First-principles data

RPBE//rev-vdW-DF2 run on HI(ads) → H(ads) + I(ads) on Mo(110) at 10.7 nm⁻² O precoverage, lateral cell area: 1.12 nm² (remark: the layer has a lower arrangement that the search missed; the saddle is mainly another motion than the bond's breaking; the clean surface's value is doubtful) finished: energy of the transition state less that on the clean surface, both relative to the gas = 0.48 eV
RPBE//rev-vdW-DF2 run on the reaction N2H4* → 2 NH2* on Ru(0001) precovered with 1.3 PhEt per nm², 1.59 nm² cell, PhEt: ethylbenzene (remark: the clean surface's cell may differ in width) finished: energy of the transition state less that on the clean surface, both relative to the gas = 0.44 eV
rev-vdW-DF2 run on O₂_ad → 2 O_ad on Rh(211) with a preadsorbed O layer of 16.9 atoms nm⁻², lateral cell area: 1.07 nm² (remark: this method missed its lab check on clean surfaces' barriers; the layer has a lower arrangement that the search missed; the surface itself rearranges; may include a further rebuilding of the surface; the layer is metastable) finished: energy of the transition state less that on the clean surface, both relative to the gas = 0.82 eV
RPBE//rev-vdW-DF2 run on H₂(ads) → 2 H(ads) on Ir(111) covered with 5.8 CO nm⁻², lateral cell area: 1.03 nm² (remark: the saddle is mainly another motion than the bond's breaking; the clean surface's value is doubtful) finished: energy of the transition state less that on the clean surface, both relative to the gas = 0.13 eV
optB88-vdW//rev-vdW-DF2 run on the reaction Si3H8* → SiH3SiH2SiH2* + H* on Si-terminated C54-TiSi2(111) precovered with 8.8 Si per nm², 1.36 nm² cell (remark: the same calculation in rev-vdW-DF2 missed its lab check on clean surfaces' barriers; it binds differently on the clean surface) finished: energy of the transition state less that on the clean surface, both relative to the gas = 0.71 eV